Calculated properties

| Formula | Symmetry | System | Functional | Remark | Result |
|---|---|---|---|---|---|
| hexagonal In$_2$MgO$_6$Si | P$\bar{6}$m2, No. 187 | - | DFT-PBE | - | volume 11.8 Å³ per atom |
| hexagonal Ga$_2$Y | P6/mmm, No. 191 | - | DFT-PBEsol | doubtful | lowest optical phonon at the zone centre (negative if imaginary) 43.80 cm⁻¹ |
| rhombohedral ordered Sc$_{0.8}$Al$_{0.1}$In$_{0.1}$N | R$\bar{3}$m, No. 166 | - | PET-OMAD-S (machine-learned potential) | - | shear modulus (Hill average) 137.5 GPa; Young's modulus (Hill average) 333.4 GPa; elastic constant C11 392.7 GPa; elastic constant C12 98.77 GPa; elastic constant C13 88.16 GPa; elastic constant C33 402.3 GPa |
| trigonal AsBrZn$_2$ | P3m1, No. 156 | - | PBE+D3(BJ) | - | lattice constant a 4.140 Å; lattice constant c 20.51 Å; density 4.673 g/cm³; mean distance to the nearest neighbour 2.436 Å |
| tetragonal Al$_2$CoRu | I4/mmm, No. 139 | uniaxial strain ε = +2% along [100] | DFT-PBEsol | - | computed band gap 0.00 eV |
| Nb2CN | R-3m | +0.5% biaxial strain in the (10-10) plane | DFT (LDA) | - | density of states within about 0.2 eV of the Fermi level 0.318 states/eV per atom; mean Fermi velocity 7.308 10⁵ m/s |
| RbAgGeF6 | P3m1 | on the lattice of RbKGeF6 | HSE06@PBE | - | computed smallest direct gap 5.078 eV |
| rhombohedral ordered Mg$_{0.5}$Zn$_{0.5}$O | R$\bar{3}$m, No. 166 | biaxially strained by -1.5% in the (0001) plane | rigid-ion Morse (force field) | - | energy relative to the unstrained cell 5.016 meV/atom; mean in-plane stress, positive in tension -5.919 GPa |